initially bare In0.5Ga0.5As(110), after adsorbing 1.4 Cl per nm², reaction 1/2 Cl2(g) → Cl(surface), 1.46 nm² cell; rev-vdW-DF2//r2SCAN+rVV10 (remark: r2SCAN+rVV10 missed its lab check on metals; a rebuilt layer, which a real surface needn't reach; the alloy is an ordered stand-in); mean ΔE_rxn from zero up to this coverage: -1.74 eV
Ru substituting for Ni at the Σ7 (321)[-111] symmetric tilt grain boundary in CsCl-type NiAl, 1.09 solute atoms per nm²; DFT-r2SCAN (remark: not checked against measurements); segregation energy from the same sort of site in bulk NiAl (negative if bound) at the most stable site: -0.16 eV
SiMe3(OH) adsorbed on bare monoclinic ZrO2(-111), coverage 0.75 per nm², intact; r2SCAN+rVV10 (remark: at best metastable, as a reacted form is lower in r2SCAN+rVV10); E_def,surf: 0.50 eV; adsorbate preparation energy: 0.37 eV; interaction energy between the distorted adsorbate and distorted surface: -2.60 eV; Ec^nl contribution to E_ads: -0.45 eV
substitutional Cl on the O site in amorphous Ga-Zn-O (Ga:Zn = 5:1), at an O site originally bonded to Ga at 1.79 Å, Ga at 1.88 Å, Ga at 1.91 Å; DFT-r2SCAN (remark: a learned potential made the glass; not checked against measurements; one site in one model; the ion has left its site, so it's more like an interstitial near a neutral vacancy); E_CBM - E(1+/1-): 0.45 eV
Si(111) with every top Si atom bearing a single H, etch step Cl2(g) → Cl (on a further Si) + Cl (on a further Si), with the surface's Si-Si and Si-Si parted, and Si-H formed (the first reaction of Cl2 near the Si-Si back bond of (*Si)SiCl3; once the site has reacted with 2 HCl), 1.15 nm² cell; r2SCAN+rVV10; Cl-Cl interatomic distance at the saddle point, a bond the reaction breaks: 2.44 Å; lower bound on the imaginary frequency of the transition state: 319 cm^-1
Ge-substituted AlSb (F-43m, Al-site dopant fraction 6.25%, dopant concentration 1.1×10²¹ cm⁻³), periodic array of neutral dopants, at the undoped r2SCAN+rVV10 lattice; DFT-r2SCAN (remark: not checked against measurements); average linear lattice strain if the cell were allowed to relax: 0.145 %; ratio of linear lattice strain to dopant concentration, ε/N: 1.35 Å³; calculated ΔEg from dopant-induced strain only: 0.006 eV
otherwise H-terminated Si₀.₇₅Ge₀.₂₅(001)-(2×1), band of the antisymmetric deformation of SiH3 bonded to Si (4 modes per cell) at the reacting site after the step Si2H6(g) → SiH3* + SiH3* (at the two atoms of one dimer (bare Si and bare Si)), 2.4 nm² cell; DFT-PBEsol (remark: the product may have lower forms); intensity-weighted band centre (harmonic): 886 cm^-1
glassy HfOF₂, ligand transfer F* + Al(CH3)3 → CH3* + AlF(CH3)2, which hands CH3 to a top Hf atom (originally bonded to 6 F), 1.39 nm² cell; HSE06-D3(BJ)//r2SCAN+rVV10 (remark: not checked against measurements; one site of one small amorphous model); energy of the most strongly bound state found relative to the separated reactants: -2.07 eV; ΔE_rxn from the most strongly bound state found to the separated products: 2.29 eV
β-Si₃N₄(0001) with surface densities of 6.0 nm⁻² for NH₂ and 6.0 nm⁻² for NH, band of the C-C stretch of CH2 bonded to C and Si (mixed with the rock of CH3 bonded to C; the higher in wavenumber of 2 such; one mode per cell) at the reacting site after the step N-H* + Si(nPr)Cl3 → N-Si(nPr)Cl2* + HCl, 1.5 nm² cell; DFT-PBEsol (remark: not checked against measurements; the product may have lower forms); IR intensity per cell with the field normal to the surface: 0.2 km/mol
Si-N bond breaking in silicon nitride (modeled by the cluster Si(NH₂)F₂-NHSiH₃) by an aqueous etchant of HF plus HCl, 3 further explicit waters, etchant at 1 mol/L, its parts already together, associative path; DLPNO-CCSD(T)/CBS//B3LYP-D4 plus ωB97M-V/SMD solvation (remark: this method missed its lab check; in ωB97M-V/SMD it lies below a neighboring minimum, so is no barrier from that side); free energy of the Si–O bond-forming transition state TS3 relative to the isolated reactants at 25 °C: -60.0 kJ mol⁻¹
breakdown of RhCl(CO)₂* into RhCl(CO)* and CO* on an Rh(211) surface carrying a preadsorbed H layer of 11.2 atoms per nm², 1.07 nm² cell; harmonic transition-state theory on rev-vdW-DF2 (remark: this method missed its lab check on clean surfaces' barriers; the barrier may be too high, as the path starts above the reactants' lowest state; any barrier to entering the layer is left out; may be too fast, as any rise to the separated fragments isn't counted); log10 of the reactive sticking probability at 300 °C, assuming no blocking by the layer: 0.0
gas-phase ligand exchange Cu(iPr-amd) + SiH(CH3)3 → CuH + Si(CH3)3(N(C(CH3)(NCH(CH3)2))(CH(CH3)2)), iPr-amd: N,N'-diisopropylacetamidinate; ωB97X-D3(BJ); r(Cu–N) of the reacting bond in the first reactant: 2.02 Å; Mayer bond order (MBO) of the reactive Cu–N bond in the first reactant: 0.97; Cu Hirshfeld charge (first reactant): 0.36 e; r(Si-H) for the reacting bond of reactant 2: 1.49 Å; Mayer bond order in reactant 2 of the Si–H bond involved in the reaction: 0.94; Hirshfeld atomic charge q(Si) in the second reactant: 0.36 e
SiCl(ads) on Ti₅Si₃(0001), mixed Si–Ti termination, 1.44 nm² cell; r2SCAN+rVV10//rev-vdW-DF2 (remark: not checked against measurements; at best metastable in rev-vdW-DF2; run without spin, with rev-vdW-DF2's change with spin added; the program warned about an electronic state); mean energy of formation per adspecies at a surface density of 5.6 nm⁻², relative to SiH₄(g), HCl(g) and H₂(g): -1.55 eV
amorphous oxide of Ga and Zn in the atomic ratio 1:1, O atom (bonded to 2 Ga and 1 Zn; 3.60 Å from the defect) at interstitial H (charge -1; as a hydroxyl; nearest metals Zn at 2.4 Å, Zn at 2.5 Å, Ga at 2.6 Å, Ga at 2.8 Å and Zn at 3.0 Å); LAK on r2SCAN geometries (remark: such values missed their lab check; a learned potential made the glass; metals trap two of the electrons; includes a lasting rearrangement of the glass); ¹⁷O NMR quadrupolar coupling parameter C_Q: -4.04 MHz
rhombohedral LaAlO3 (R-3c), Co on Al's site; DFT-r2SCAN; m_loc(Co), q = +1, PAW-sphere projection: 0.88 μ_B; m_loc(Co), q = -1, PAW-sphere projection: 2.64 μ_B; m_loc(Co), q = -2, PAW-sphere projection: 1.98 μ_B
InF₃(01-12) facet, reaction In(tfac)3* → In vacancy + In(tfac)3(g) (tfac = trifluoroacetylacetonate) at a top In atom (originally bonded to 6 F), 1.17 nm² cell; HSE06-D3(BJ)//r2SCAN+rVV10 (remark: not checked against measurements; a state may be metastable; crowded by its periodic images); E_des(etch product): 2.32 eV